First-principles data

DD-PBE0 on HSE06 geometries predicts that the hafnium–nitrogen complex (Hf_Si–N_O) in low quartz (SiO2) (charge +2, spin 1/2, about C1 symmetry, nucleus: Si with 3 O at 1.58 to 1.70 Å and 1 N at 1.80 Å, 1.8 Å from the atom with the most spin) (remark: the isotropic part lacks core polarization) has a ²⁹Si Fermi contact term of 19.7 MHz and an anisotropic part b of the silicon-29 hyperfine interaction (where A∥ = a + 2b) of -1.58 MHz.